First-principles data

At the r2SCAN+D3(BJ)-ATM level, AlAu₆Pd (I4/mmm, no. 139) shows a volume of 17 Å³ per atom.
According to revPBE0, AgGaHg₂Te₄ (I4̄2m, no. 121) has a calculated band gap of 1.2 eV.
According to DFT-HSE06, HfO₃Zn (R3̄, no. 148) has a calculated band gap of 5.8 eV.
According to MS1, plutonium bismuthide (PuBi) (Fm3̄m, no. 225) has a volume of 32 Å³ per atom.
According to DFT-r2SCAN, CoIn₆Mn₅ (Immm, no. 71) (remark: doubtful: it includes the strain energy of another functional's geometry) has an energy of formation of 0.0 eV per atom.
According to WC, AgLaS (P4/nmm, no. 129) has an energy of formation of -1.0 eV per atom.
At the DFT-r2SCAN level, Pb2P2O7 (C2/m) shows an onset of strong absorption (10 per μm) of 4.676 eV, a reflectance at 589 nm of 9.948 %, a refractive index at 589 nm of 1.921, an extinction coefficient at 589 nm of 0.000, a refractive index at 193 nm of 2.114 and an extinction coefficient at 193 nm of 0.826.
At the EAM (force field) level, WTiCo8Al2 (P3m1) shows a lowest optical phonon at the zone centre (negative if imaginary) of 35.70 cm⁻¹.